Simulation summary

Calculations on the Ta-W compound TaW₄ [I4/m] with r2SCAN meta-GGA yield a shear elastic modulus of 137 GPa and an elastic modulus (E) of 355 GPa. As measured, Ta0.2W0.8 (alloy, Im-3m) has a Young's modulus of 321 GPa (polycrystal, powder metallurgy, read from smoothed curve).